DFT (r2SCAN) run on TaMn3 [Fm-3m], (210) surface finished: specific surface energy = 2.1 J m-2